First-principles data

The magnesium-fluorine pair (Mg(Ga)–Fᵢ) in α-GaN (charge -1, spin 1/2, about Cs symmetry, nucleus: Ga with 4 N at 1.89 to 1.96 Å, 1.89 Å from the atom with the most spin) was studied in HSE06 hybrid DFT (remark: the isotropic part lacks core polarization), where its A_iso(⁶⁹Ga) equals -101 MHz and its ⁶⁹Ga anisotropic hyperfine parameter b (A∥ = a + 2b) equals 3.13 MHz.